DFT results

Calculations on Pd3Au4Al4 in Immm with r2SCAN yield a field gradient Vzz (Au) of -18.8 ×10²¹ V/m², a field gradient's asymmetry (Au) of 0.53, a quadrupole coupling size (Au) of 249 MHz and a highest NQR line (Au) of 130 MHz. With r2SCAN+U+rVV10, we obtain for monoclinic Fr2Fe2Cl7 in Cm a field gradient Vzz (Fr) of -11.8 ×10²¹ V/m² and a field gradient's asymmetry (Fr) of 0.82. With r2SCAN + SOC, we obtain for Co2RuIr9 in P4/mmm an orbital moments (spins along a, Co) of 0.077 μB, an orbital moments (spins along c, Co) of 0.062 μB and an orbital moments (spins along c, Ru) of 0.007 μB. With r2SCAN with HSE06 band edges, we obtain for the Sb_{Ba} defect in orthorhombic BaSbO2Cl in Cmcm (in the growth environment that most promotes this defect) (remark: further charges may be stable) a formation energy with Fermi level at valence band top (charge +1) of -1.12 eV and a formation energy with Fermi level at valence band top (charge 0) of 1.82 eV. Calculations on the 193Ir Mössbauer spectrum of BiMgIrO6 in P-31c with r2SCAN yield a quadrupole splitting (Ir) of 0.78 mm/s, a field gradient Vzz (Ir) of 5.07 ×10²¹ V/m² and a field gradient's asymmetry (Ir) of 0.00. With r2SCAN, we obtain for rhombohedral Gd2SBr2 in R-3m a Neel temperature of 66 K, a mean field temperature of 124 K and a magnon bandwidth of 15 meV. With r2SCAN with HSE06 band edges, we obtain for the Re_{Mo} defect in trigonal LiInMo3O8 in P3m1 (in the growth environment that most promotes this defect) (remark: further charges may be stable) a formation energy with Fermi level in mid gap of -0.04 eV. Calculations on alpha-GeTe with HSEsol yield an elastic constant C33 of 49.3 GPa, an elastic constant C44 of 41.9 GPa and an elastic constant C66 of 43.3 GPa. With r2SCAN+rVV10, we obtain for WTcTe4 in P1 a theoretical band gap of 0.00 eV. With HSE06, we obtain for the Cu_{Ga} defect in amorphous Ga40O60 (remark: this method failed its lab check; a learned potential made the glass) a standard deviation over sites of the transition level above valence band (0/-1) of 0.25 eV. With r2SCAN with HSE06 band edges, we obtain for a vanadium atom occupying a tantalum lattice site in wolframite-type GaTaO4 in P2/c (in the growth environment that most promotes this defect) (remark: further charges may be stable) a formation energy with Fermi level at valence band top (charge +4) of -2.22 eV, a formation energy with Fermi level at valence band top (charge +3) of -1.76 eV, a formation energy with Fermi level at valence band top (charge +2) of -1.09 eV, a formation energy with Fermi level at valence band top (charge +1) of -0.36 eV and a formation energy with Fermi level at valence band top (charge 0) of 0.58 eV. With r2SCAN, we obtain for hexagonal HfOsAs in P-62m a quadrupole coupling size (Os) of 50.1 MHz and a highest NQR line (Os) of 27.4 MHz. With r2SCAN, we obtain for cubic Co7Ni9 in Pm-3m an elastic constant (C11) of 219 GPa, an elastic constant (C12) of 184 GPa and an elastic constant (C44) of 139 GPa. With r2SCAN, we obtain for triclinic Fe4Ni7Ir in P-1 a field gradient Vzz (Ir) of -3.88 ×10²¹ V/m², a field gradient's asymmetry (Ir) of 0.23, a quadrupole coupling size (Ir) of 76.6 MHz and a highest NQR line (Ir) of 38.6 MHz. With r2SCAN + SOC, we obtain for ScCoNiZn in F-43m a magnetic anisotropy constant of -0.22 MJ/m³ and a magnetic anisotropy energy of -0.073 meV per magnetic atom. Calculations on monoclinic Sr2CaBiO6 in C2/m with r2SCAN yield a Curie temperature of 108 K, a spin wave stiffness of 658 meV Å² and an exchange stiffness of 1.7 pJ/m. With r2SCAN, we obtain for monoclinic AlPO4 in P21 a refractive indices for light polarised (at θ = 48° from z and φ = 180° from x) of 1.450, a refractive indices for light polarised (at θ = 42° from z and φ = 0° from x) of 1.452 and a refractive indices for light polarised (along b) of 1.453. Measurements on AlPO4 (rhombohedral) find a refractive index of 1.5034 (single crystal, at 2000 nm, in the basal plane, 298 K). Calculations on rhombohedral Ba2AuAt in R-3m with r2SCAN+rVV10 yield a quadrupole coupling size (Au) of 15.7 MHz and a highest NQR line (Au) of 7.87 MHz. Calculations on ZnPdF5 in C2/c with r2SCAN shifted to the HSE06 gap yield a Abbe number of 4.7. With r2SCAN, we obtain for Ca12AuZn6 in Im-3 a field gradient Vzz (Ca) of 1.47 ×10²¹ V/m², a field gradient's asymmetry (Ca) of 0.52, a quadrupole coupling size (Ca) of 1.45 MHz, a highest NQR line (Ca) of 0.303 MHz, a field gradient Vzz (Zn) of 3.54 ×10²¹ V/m² and a field gradient's asymmetry (Zn) of 0.99. With r2SCAN, we obtain for Sc3IrGa5 in Amm2 a field gradient Vzz (Ir) of 3.48 ×10²¹ V/m², a field gradient's asymmetry (Ir) of 0.05, a quadrupole coupling size (Ir) of 68.7 MHz and a highest NQR line (Ir) of 34.4 MHz. With r2SCAN, we obtain for orthorhombic CsAlSiO4 in Pna21 (calculated at 300 K) a lattice thermal conductivity (a) of 1.1 W/(m K), a lattice thermal conductivity (b) of 2.8 W/(m K) and a lattice thermal conductivity (c) of 2.9 W/(m K). Calculations on the 197Au Mössbauer spectrum of YRhAu2 in I4/mmm with r2SCAN yield a quadrupole splitting (Au) of 0.59 mm/s, a field gradient Vzz (Au) of 5.52 ×10²¹ V/m² and a field gradient's asymmetry (Au) of 0.00. With HSE06, we obtain for the C_{Sb} defect in cubic Tb3Cu3Sb4 in I-43d (remark: further charges may be stable; 4f levels left out) a transition level above valence band (0/-1) of 0.29 eV and a transition level below conduction band (0/-1) of 0.29 eV. With HSE06 + SOC, we obtain for the junction between InSb0.3125P0.6875 and CdSe grown on GaSb(110) (remark: this method failed a lab check: barrier for electrons) an electron barrier from the first layer into the second of -0.116 eV. Calculations on monoclinic Sm(SO4)(OH) in P21/c (calculated at 300 K) with r2SCAN yield a heat capacity weighted anharmonic linewidth percent of frequency of 2.0. With r2SCAN with HSE06's shift, we obtain for amorphous Ge44In11Se27Te18 (remark: a learned potential made the glass; this method failed a lab check: Tauc gap, between like materials) a theoretical Tauc gap of 0.493 eV. With r2SCAN, we obtain for tetragonal Co4Ni15Al in P4/mmm a mean Bader basin volume (Co) of 10.3 Å³, a mean Bader basin volume (Ni) of 11.2 Å³ and a mean Bader basin volume (Al) of 4.9 Å³. Calculations on monoclinic Sr3PtAu in P21/c with r2SCAN yield a field gradient Vzz (Pt) of -16.4 ×10²¹ V/m², a field gradient's asymmetry (Pt) of 0.49, a field gradient Vzz (Au) of -11.5 ×10²¹ V/m², a field gradient's asymmetry (Au) of 0.45, a quadrupole coupling size (Au) of 153 MHz and a highest NQR line (Au) of 78.8 MHz. Calculations on the HfSe3/PbI2 vdW heterojunction with r2SCAN+rVV10 with HSE06 band edges yield an electron barrier from the lower sheet into the upper of -0.313 eV. Calculations on monoclinic YVO3 in P21/c with r2SCAN+U yield a mean electron effective mass of 4.40 electron masses. Calculations on R3m NiS(11-20) covered by Pm-3n W(100) with r2SCAN+rVV10 yield a work of separation of 3.53 J/m², a shortest distance across of 2.34 Å and a contact potential of -1.07 eV.